Relaxed structures from a DFT study of W on Ga's site near the interface of amorphous Al2O3 on amorphous InGa3Zn2O8

They can include metastable forms and reference structures, such as a clean host or a free molecule. Learned potentials proposed many of the starting structures, and made any amorphous part.

A periodic cell (Al104Ga59In20O316WZn40, charge +2, net moment 1 μB), relaxed in HSE06:
540
Lattice="11 11 0 -11 11 0 0 0 25.3497" pbc="T T T"
O -3.126 9.358 0.229
O 7.857 9.361 0.204
Ga -2.63 14.94 0.21
Ga -2.663 3.937 0.281
O 0.285 9.901 0.285
O 0.279 20.913 0.28
In 2.534 3.886 0.413
In 2.537 14.894 0.385
O 5.572 7.185 0.614
Zn 7.496 11.291 0.628
O -5.376 7.187 0.733
Zn -3.431 11.309 0.704
Zn -7.395 11.668 0.687
Zn 3.598 11.679 0.67
Ga -1.411 9.078 0.927
Ga -5.461 16.236 0.933
Ga 5.537 16.233 0.942
Ga -1.421 20.093 0.925
Ga 3.45 7.329 0.987
Ga 3.432 18.331 0.981
O -2.039 5.491 1.125
O 3.683 5.457 1.131
O -2.051 16.497 1.117
O 3.684 16.464 1.107
In -0.007 6.192 1.249
O 1.526 7.722 1.191
O -5.187 14.19 1.191
O 5.808 14.178 1.184
In -0.022 17.192 1.222
O 1.508 18.72 1.175
O -2.001 2.849 1.608
O -2.014 13.856 1.583
Zn -0.065 13.886 1.647
Zn -0.054 2.885 1.685
O 3.301 10.103 1.722
O 0.357 12 1.736
O -8.018 13.292 1.677
O 2.983 13.306 1.658
O 0.353 1 1.765
O -7.732 10.133 1.777
Zn -9.572 9.685 1.904
Zn 1.453 9.705 1.89
O -2.009 10.537 2.142
O 8.986 10.544 2.125
O -4.707 11.343 2.179
O 6.277 11.347 2.157
O 0.761 4.489 2.344
O -1.124 7.787 2.321
O 0.738 15.489 2.334
O -1.122 18.798 2.322
Ga -4.949 13.085 2.599
Ga 6.046 13.086 2.608
O -7.074 7.811 2.746
Zn -2.694 17.416 2.737
O -5.009 5.495 2.779
Zn -2.697 6.378 2.776
O 3.952 7.81 2.752
O -5.018 16.526 2.764
O 7.245 8.008 3.041
O -3.744 7.98 3.107
Ga -0.702 11.387 3.127
Ga 10.274 11.385 3.149
Zn -2.284 3.599 3.329
Ga -5.388 7.277 3.292
Ga 5.629 7.292 3.34
Zn -2.321 14.655 3.264
Ga 3.875 9.876 3.433
In 7.299 10.015 3.435
Ga 2.829 13.018 3.44
Ga -7.165 9.883 3.483
In -3.716 9.99 3.457
Ga -8.182 12.991 3.456
O 0.383 9.841 3.589
O 0.362 20.838 3.608
O -6.349 13.524 3.834
O 0.952 6.73 3.891
Ga -0.286 8.085 3.945
O -3.725 13.431 3.94
O 7.275 13.404 3.944
O 4.653 13.524 3.856
Zn -6.239 15.559 3.862
Zn 4.79 15.558 3.916
O 0.946 17.733 3.908
Ga -0.298 19.077 3.962
Ga 1.274 4.824 4.083
O 2.883 11.349 4.108
Ga 1.263 15.818 4.067
O -8.158 11.349 4.187
O -1.017 1.852 4.293
O -2.306 5.202 4.307
Zn 2.8 7.147 4.279
O -1 12.824 4.285
O -2.316 16.234 4.267
Zn 2.81 18.125 4.28
O -5.581 9.751 4.388
O 5.44 9.755 4.367
O 1.78 2.973 4.562
O 1.759 13.947 4.563
O 3.125 5.229 4.688
O 3.105 16.198 4.659
O -2.39 10.655 4.946
O 8.636 10.66 4.931
O -8.043 8.899 5.022
O 2.992 8.91 5.013
O -5.86 7.196 5.129
Zn 1.629 10.322 5.096
O 5.195 7.224 5.162
Zn -9.423 10.284 5.151
Ga -2.696 12.498 5.209
Ga 8.277 12.487 5.242
Ga -5.515 13.434 5.528
O -0.97 8.021 5.612
Ga 5.451 13.406 5.577
O -5.115 15.244 5.588
O 5.882 15.216 5.633
O -0.979 19.015 5.641
O 0.53 4.693 5.824
O 0.528 15.693 5.809
Zn -0.352 2.936 5.886
Ga 4.658 8.852 5.944
Zn -0.307 13.915 5.855
Ga -6.378 8.82 5.956
O -4.361 12.142 6.117
O 6.619 12.112 6.132
In -3.214 4.942 6.201
In -3.213 15.967 6.15
Zn 4.778 5.834 6.368
Zn 4.8 16.851 6.41
O -2.282 2.838 6.521
In 2.433 3.832 6.507
O -2.257 13.85 6.49
In 2.451 14.856 6.499
Zn -0.279 6.337 6.557
Zn -0.25 17.328 6.561
In -1.915 9.538 6.681
In 9.109 9.558 6.696
O 0.67 10.314 6.714
O -6.952 13.434 6.709
O 0.544 21.241 6.745
O 4.02 13.398 6.759
O -6.454 10.406 6.99
O 4.56 10.378 7.018
O -3.914 9.132 7.233
O 7.092 9.136 7.205
O 0.934 2.461 7.436
O -1.82 5.695 7.448
O 1.301 7.08 7.431
Ga -4.683 10.785 7.368
O 0.967 13.496 7.442
O -1.847 16.741 7.396
Ga 6.329 10.792 7.456
O -4.693 5.971 7.646
O -4.706 16.959 7.611
O 1.249 18.058 7.567
Zn -9.536 11.589 7.743
Zn 1.57 11.663 7.696
O 3.613 16.083 7.732
O 3.629 5.071 7.754
O -6.775 8.005 7.763
O 4.243 7.975 7.808
Ga 0.879 8.782 7.781
Ga 0.774 19.739 7.902
O 8.785 11.249 8.044
O -2.147 11.24 8.051
O -0.88 8.825 8.42
Ga -6.571 12.841 8.393
Ga 4.449 12.87 8.476
In -2.967 13.198 8.469
In 7.969 13.179 8.52
Zn 2.832 6.724 8.571
O -0.974 19.938 8.634
In 6.23 7.784 8.702
Ga -7.134 9.723 8.654
Ga 3.879 9.72 8.689
O -4.881 12.132 8.686
O 6.108 12.13 8.74
Zn 2.855 17.69 8.694
In -4.815 7.775 8.778
O -7.881 11.682 8.83
O 3.141 11.665 8.866
Ga -5.568 15.746 8.85
Ga 5.429 15.801 8.942
O -8.949 9.437 8.969
O 2.074 9.363 9.016
O -3.894 3.974 9.11
O -3.85 14.987 9.088
Zn -2.069 16.073 9.145
Ga 0.314 2.676 9.199
Zn -2.24 5.12 9.217
Ga 0.398 13.723 9.22
O -1.389 3.18 9.547
O -1.328 14.194 9.501
O 0.24 0.807 9.645
O 5.51 9.633 9.618
O -5.508 9.656 9.621
O -6.528 14.228 9.597
O 4.461 14.275 9.65
Ga 9.585 10.832 9.71
O 0.268 11.857 9.685
Ga -1.404 10.944 9.75
O 1.571 3.87 9.852
O -3.163 7.184 9.923
Ga -1.467 7.858 9.855
O 1.606 14.939 9.886
O -6.115 6.28 9.957
O 5.199 6.086 10.125
O -3.279 18.305 10.058
Ga -1.552 18.891 10.127
O -0.842 17.237 10.207
O -0.794 6.217 10.285
Zn -9.064 10.998 10.33
Zn 1.93 11.03 10.345
O -2.78 12.006 10.53
Zn -4.705 11.224 10.552
O 8.225 11.898 10.593
O 2.404 6.803 10.668
O 2.199 17.879 10.704
Ga 3.083 3.239 10.78
O -1.232 9.447 10.904
Zn 6.348 10.869 10.932
Ga 3.085 14.34 10.857
In 0.803 5.33 11.143
O -1.209 20.484 11.094
In 0.724 16.421 11.199
Zn -3.894 16.777 11.171
O -7.963 9.804 11.336
O 3.014 9.847 11.374
O -8.553 12.67 11.474
O 2.454 12.734 11.536
In -1.934 2.529 11.639
In -1.855 13.603 11.646
Zn -3.207 6.275 11.729
Ga 4.154 6.265 11.669
Ga 4.401 17.356 11.743
Ga 2.237 8.32 11.867
Ga 2.271 19.294 11.922
O 3.423 4.547 12.041
O -2.946 15.376 12.044
O -0.055 3.29 12.095
O -5.664 12.033 12.05
O -0.084 14.633 12.067
O 3.61 15.636 12.069
O -2.783 4.423 12.156
O 5.364 11.937 12.331
O -4.942 6.878 12.41
O 6.529 9.491 12.548
Zn -7.288 11.142 12.541
O 5.876 6.485 12.587
Zn 3.634 11.193 12.623
Ga -1.169 9.067 12.728
O -0.589 0.708 12.799
Ga 1.085 1.533 12.757
O 0.61 8.246 12.84
O -0.709 12.111 12.758
Ga 1.064 12.553 12.806
O -2.533 7.835 12.906
Ga -0.664 20.788 12.856
O -7.454 7.484 13.003
O 3.458 7.461 12.981
O 0.727 19.491 13.044
O -2.414 18.632 13.071
O 0.664 5.544 13.195
W 6.888 7.956 13.299
O 0.622 16.74 13.286
Ga -4.8 12.858 13.405
Ga -4.287 8.236 13.509
O -8.989 11.063 13.525
O 1.903 11.056 13.553
Ga 6.242 12.812 13.636
O -2.966 13.109 13.6
O 8.124 12.996 13.653
O -5.018 14.658 13.706
Al 0.135 3.983 13.795
Zn 4.132 4.157 13.768
O -4.445 10.028 13.768
O 6.083 14.632 13.774
Al 0.114 15.137 13.825
Al -3.21 15.15 13.78
Zn 4.207 15.162 13.799
Al -3.135 4.124 13.859
O 1.341 13.851 14.014
O 1.358 2.741 14.056
Al 0.716 6.997 14.138
O -1.276 10.051 14.27
Al 0.687 18.156 14.273
O 9.61 10.041 14.54
Ga -1.577 11.986 14.508
O -1.444 4.057 14.581
O -1.522 15.104 14.556
Ga 9.396 11.937 14.732
O -3.547 16.693 14.747
O -3.479 5.617 14.839
Al -7.245 7.518 14.836
Al 3.702 7.502 14.809
O 4.18 5.715 15.029
O 5.736 7.667 15.009
O 4.231 16.737 15.026
O -0.671 7.306 15.136
O -5.165 7.64 15.118
O -7.559 9.32 15.103
O 3.307 9.295 15.101
O -5.469 12.356 15.113
O 2.049 6.776 15.211
Al -8.919 10.483 15.16
Al 1.968 10.5 15.203
O 2.095 17.849 15.245
Al -4.506 10.841 15.301
O 5.5 12.499 15.347
O -0.648 18.316 15.375
O 3.305 3.437 15.515
O 3.273 14.503 15.516
Al -5.152 16.814 15.634
Al -5.11 5.854 15.665
Al -2.18 6.534 15.712
Al -1.025 9.019 15.697
Al -2.218 17.518 15.701
Al 1.537 2.513 15.828
O -0.478 12.955 15.805
Al 1.441 13.553 15.796
O 0.784 15.339 15.84
Al 2.493 16.18 15.836
O -0.441 1.93 15.905
O 0.824 4.287 15.86
Al 2.529 5.133 15.854
O -2.896 11.355 15.878
Al -1.034 20 16.011
O 0.723 20.676 16.019
O -2.628 8.269 16.091
O 0.6 9.699 16.083
O 8.087 11.461 16.088
O -8.647 11.962 16.066
O 2.265 12.003 16.057
O -2.715 19.218 16.143
Al -6.176 13.703 16.155
Al 4.732 13.875 16.3
Al -1.18 14.599 16.346
Al -1.03 3.691 16.367
Al 6.349 11.386 16.398
O -5.197 9.813 16.53
O 5.681 9.816 16.526
O -5.156 15.144 16.464
O 5.841 15.226 16.579
Al -4.294 8.262 16.747
Al 6.609 8.256 16.728
Al 4.012 9.332 16.741
Al -6.858 9.351 16.749
O -2.738 3.049 16.866
O -1.849 5.301 16.943
O -2.866 13.868 16.93
O -2.014 16.202 16.898
O -6.909 7.635 16.997
O 4.051 7.622 16.978
O -4.179 6.429 17.185
O -4.335 17.419 17.157
Al -3.565 4.548 17.34
Al -3.641 15.409 17.347
Al -2.944 12.202 17.448
O 2.626 5.304 17.596
O -8.022 10.197 17.641
O 2.871 10.221 17.614
Al 8.252 12.479 17.556
O 2.609 16.328 17.583
O -6.584 12.959 17.66
O 4.265 13.025 17.727
O 1.664 2.594 17.775
Al 1.108 9.637 17.841
O 1.561 13.62 17.761
Al 1.224 20.648 17.751
Al -8.199 12.031 17.916
Al 2.675 12.054 17.936
O 6.596 12.044 18.027
Al 2.919 17.99 18.141
O -0.739 20.177 18.075
O -0.533 3.524 18.21
Al 2.907 6.965 18.152
O -0.65 14.51 18.178
O 1.462 18.982 18.226
O 1.483 7.968 18.251
O -4.362 11.622 18.331
Al 1.252 15.372 18.346
Al 1.287 4.362 18.394
O -0.657 9.149 18.358
O 6.867 8.538 18.483
O -4.033 8.568 18.476
O -1.562 11.843 18.491
Al 0.099 1.859 18.559
O -9.988 11.232 18.577
O 0.967 11.28 18.606
O 9.518 11.933 18.585
Al -0.028 12.861 18.562
O 0.181 16.76 18.581
O 0.248 5.772 18.682
Al -1.472 16.09 18.943
Al -3.698 17.823 18.908
Al -0.182 18.464 18.95
Al -1.419 5.107 18.982
Al -3.64 6.873 18.968
Al -0.159 7.483 19.048
O -3.36 4.783 19.08
O -3.432 15.814 19.057
O -1.945 17.896 19.054
O -1.907 6.886 19.15
Al -5.754 12.565 19.207
Al 5.193 12.602 19.221
Al 9.587 10.308 19.345
Al -4.524 10.082 19.395
Al -1.47 10.307 19.422
O 4.664 9.275 19.624
O -6.167 9.356 19.652
Al 6.404 9.745 19.748
O -7.493 11.943 19.661
O 3.445 11.92 19.685
O 3.526 6.748 19.776
O 3.548 17.809 19.757
O 1.993 4.23 20.095
O -4.949 6.431 20.077
O 6.033 6.439 20.108
O -4.925 13.912 20.13
O 1.968 15.277 20.06
O 8.102 10.133 20.201
O 6.053 13.891 20.188
O 0.621 1.909 20.262
O -2.969 10.098 20.266
O 0.535 12.957 20.266
O 5.876 11.421 20.422
Al -9.883 11.159 20.477
Al 1.03 11.207 20.507
Al -4.771 15.695 20.532
Al 6.235 15.685 20.529
Al -5.999 7.829 20.634
Al 4.892 7.76 20.616
O 2.081 9.731 20.587
O -8.779 9.753 20.595
Al 3.747 10.417 20.634
O -5.197 11.472 20.624
O -1.106 4.717 20.698
Al -7.1 10.483 20.676
O -1.145 15.732 20.664
O 0.262 18.529 20.664
O 0.242 7.492 20.776
Al 3.029 16.52 20.817
O -0.435 21.348 20.777
Al 3.025 5.47 20.853
O -0.528 10.441 20.861
Al 1.396 14.075 21.25
Al 1.436 3.019 21.28
O 6.381 8.737 21.332
O 4.461 4.577 21.39
O 4.456 15.622 21.384
Al 6.705 12.707 21.518
Al -4.326 12.816 21.48
Al 0.117 16.859 21.521
Al 1.815 19.167 21.53
Al 0.144 5.805 21.58
Al 1.773 8.157 21.574
O -4.654 8.557 21.621
O -7.316 8.185 21.88
O 3.651 8.232 21.88
Al -3.301 9.547 21.917
Al 7.756 9.668 21.901
O 1.874 17.274 21.908
O -3.73 4.907 22.037
O 1.9 6.247 21.955
O -2.65 13.338 21.975
O 8.367 13.392 21.952
O -3.716 15.868 22.019
Al -2.059 4.243 22.118
Al -2.03 15.207 22.136
O -9.873 11.426 22.272
O 1.107 11.436 22.293
O -8.195 13.438 22.279
O 2.771 13.486 22.252
O 0.537 3.979 22.412
O 3.998 10.957 22.409
O 0.478 15.013 22.384
O -6.977 10.921 22.486
Al -0.289 10.201 22.633
Al 4.241 14.395 22.642
Al -0.261 21.233 22.602
O -1.805 9.029 22.733
O 7.078 11.14 22.71
Al -6.755 14.379 22.672
O -1.801 20.124 22.747
O -5.272 13.445 22.849
O 5.71 13.434 22.829
O -1.13 17.074 22.758
O -1.134 5.944 22.852
O -3.799 11.087 22.859
Al 2.584 11.856 23.032
O 0.905 19.857 23.036
O 0.909 8.855 23.067
Al -8.402 11.811 23.057
O 5.121 6.443 23.267
Al -4.356 5.788 23.447
Al -4.329 16.777 23.416
O -5.929 6.395 23.462
Al -6.704 7.924 23.483
Al 4.273 7.914 23.477
Al -5.522 10.807 23.532
Al 5.444 10.831 23.465
Al -2.473 12.351 23.461
Al -1.658 18.511 23.538
Al -1.666 7.45 23.566
Al 8.787 12.766 23.57
O -1.657 3.599 23.94
O -0.972 11.476 23.894
O 10.087 11.581 23.894
O -1.675 14.792 23.934
O -3.341 7.116 24.041
O 5.488 9.146 24.031
O -3.345 18.151 23.971
Al 0.115 3.984 24.08
Al 0.089 14.98 24.063
O -5.53 9.147 24.15
O -6.866 14.503 24.425
O 4.128 14.48 24.406
O -8.035 8.046 24.638
O 2.964 8.015 24.636
O -8.829 11.551 24.706
O 2.171 11.562 24.685
Al 5.767 13.574 24.747
O -4.281 4.598 24.825
Al 1.134 8.399 24.799
Al -5.222 13.585 24.769
O -4.302 15.617 24.815
Al 1.133 19.414 24.78
O 5.176 11.842 24.882
O -5.827 11.866 24.903
O -3.41 12.91 24.862
O 7.58 12.925 24.859
O 0.978 5.172 25.016
O -0.642 7.701 24.992
Al 6.648 8.207 25.013
O 0.978 16.156 25.004
O -0.657 18.728 24.986
O 0.612 2.622 25.096
Al -4.343 8.193 25.071
O 0.571 13.601 25.056
Al 0.46 11.76 25.221
Al 0.476 0.768 25.254
